DFT results

compound & case & method & remark & result \\
\hline
Al/Cl co-substituted anatase TiO$_2$ with 1 Al on the Ti sublattice and 1 Cl on the O sublattice per 8 f.u. & lowest-energy configuration found, relaxed to zero stress, space group P1, parent anatase axes with a ≤ b, single domain at 0 K and constant strain & DFT (LDA) & the same calculation in r2SCAN+rVV10 missed its lab check; the cell is polar, so this may be a frozen ferroelectric's response & secant permittivity along b between ±1 MV/cm 69.4; induced polarisation along the b axis at 1 MV/cm, in the stiffer sense 4.95 μC/cm2; ESD at 1 MV/cm along b (stiffer bias polarity) 2.39 J/cm³; field-induced polarization at 1 MV/cm along b in the softer sense 7.17 μC/cm2; dielectric energy density at 1 MV/cm applied in the more easily polarised sense of the b axis 3.95 J/cm³ \\
RP Ba$_3$Ti$_2$O$_7$ & (001) film at 0% biaxial strain, space group Fmm2, the ideal Ruddlesden-Popper cell's axes a ≤ b, single domain at 0 K and fixed strain & DFT (LDA) & the same calculation in r2SCAN+rVV10 missed its lab check; functionals disagree on how polar it is; the cell is polar, so this may be a frozen ferroelectric's response & through-thickness large-signal dielectric constant κ for a ±1 MV/cm field swing 27.4; induced out-of-plane polarisation at a field of 1 MV/cm 2.34 μC/cm2; energy stored per unit volume at a through-thickness field of 1 MV/cm 1.17 J/cm³ \\